CsKHgF₆ (P3m1) / mTASK (remark: doubtful: the average over energy may be far from the value at the Fermi level itself, and can even change the other way) / DOS near E_F (about ±0.2 eV): 1.086 states/eV per atom
BaPdSi₂ (R-3m) / HSE / DOS near E_F (about ±0.2 eV): 0.303 states/eV per atom / avg. Fermi velocity v_F: 6.375 10⁵ m/s
Nb₂Ru₂CN₂ (Imm2) / r²SCAN / DOS near E_F (about ±0.2 eV): 0.437 states/eV per atom
CuSnSbTe (R3m) / vdW-DF-cx / DOS near E_F (about ±0.2 eV): 0.157 states/eV per atom / avg. Fermi velocity v_F: 4.930 10⁵ m/s
ordered Sn₀.₄Ge₀.₆ (Imma) / LDA / DOS near E_F (about ±0.2 eV): 0.060 states/eV per atom
V3PtN (Pm-3m) / revTPSS / DOS near E_F (about ±0.2 eV): 0.903 states/eV per atom
CaScSe₂ (R-3m) / rVV10 / DOS near E_F (about ±0.2 eV): 0.536 states/eV per atom / avg. Fermi velocity v_F: 4.233 10⁵ m/s
Mg₂YSi₂ (P4/mmm), +1.6% biaxial strain in the (001) plane / r²SCAN / DOS near E_F (about ±0.2 eV): 0.307 states/eV per atom / strain energy: 5.397 meV per atom / mean in-plane normal stress in the tension-positive convention: 2.568 GPa
rocksalt GaP (Fm-3m) / TM / DOS near E_F (about ±0.2 eV): 0.515 states/eV per atom / avg. Fermi velocity v_F: 8.119 10⁵ m/s
Pt2AgAu (P2/m), +1% biaxial strain in the (001) plane / SOGGA / DOS near E_F (about ±0.2 eV): 0.540 states/eV per atom / avg. Fermi velocity v_F: 5.711 10⁵ m/s / strain energy: 3.656 meV per atom / mean in-plane normal stress in the tension-positive convention: 3.519 GPa
TiSnSe2Te2 (C2/m) / LDA / DOS near E_F (about ±0.2 eV): 0.460 states/eV per atom
Nb₃Ni (Pm-3n), on the lattice of Nb3Pt / WC / DOS near E_F (about ±0.2 eV): 1.209 states/eV per atom / maximum atom-resolved spin moment: 0.000 μB
TlAs (P4/nmm) / MS-PBEl (remark: doubtful) / DOS near E_F (about ±0.2 eV): 0.386 states/eV per atom
epsilon-Mn₄N, at 3 GPa / PBEsol+SOC / DOS near E_F (about ±0.2 eV): 1.182 states/eV per atom / maximum atom-resolved spin moment: 3.593 μB / max. abs. orbital moment on a single atom: 0.003 μB; vs experiment: Mn4N (ε, Pm-3m) at ambient pressure: ordered moment = 3.85 μB (for Mn, 77 K, Mn I site, neutron diffraction)
IrPt₄Al₅ (P4/m) / TM (remark: doubtful) / DOS near E_F (about ±0.2 eV): 0.313 states/eV per atom
ScRuNiZn (Pmmm) / LDA / DOS near E_F (about ±0.2 eV): 0.485 states/eV per atom / avg. Fermi velocity v_F: 4.199 10⁵ m/s
ZrVSn (P4/nmm) / OFR2 / DOS near E_F (about ±0.2 eV): 0.526 states/eV per atom
Ti₃MoC₃N (Amm2) / WC / DOS near E_F (about ±0.2 eV): 0.376 states/eV per atom
CaScCu₂Pb₂ (P-3m1) / HSE / DOS near E_F (about ±0.2 eV): 0.348 states/eV per atom
AuNi₂Zn (I-4m2) / GGA-PBEsol / DOS near E_F (about ±0.2 eV): 1.054 states/eV per atom / avg. Fermi velocity v_F: 2.428 10⁵ m/s / shear modulus (VRH average): 56.34 GPa / VRH-averaged elastic modulus E: 153.6 GPa / elastic stiffness c11: 228.7 GPa / elastic stiffness c12: 164.5 GPa
CrB4 (Immm), +1.6% uniaxial strain along [100] / r²SCAN / DOS near E_F (about ±0.2 eV): 0.121 states/eV per atom / strain energy: 2.722 meV per atom / axial stress under uniaxial loading (tensile positive): 7.293 GPa
LiAgAl₂ (P4/mmm), on the lattice of PdAgAl2 / LDA / DOS near E_F (about ±0.2 eV): 0.295 states/eV per atom / avg. Fermi velocity v_F: 8.911 10⁵ m/s
YCuRh₂C (P4/mmm) / r²SCAN / DOS near E_F (about ±0.2 eV): 0.620 states/eV per atom
Sc3NiGa3Si2 (P-62m) / WC / DOS near E_F (about ±0.2 eV): 0.464 states/eV per atom